Calculated properties

[PBEsol] NbSnS4, two-dimensional (2D) nanosheet: density of states within about 0.2 eV of the Fermi level = 0.452 states/eV per atom
[PBEsol] monoclinic PtNi3Ti2Si2 (Pm): density of states within about 0.2 eV of the Fermi level = 0.469 states/eV per atom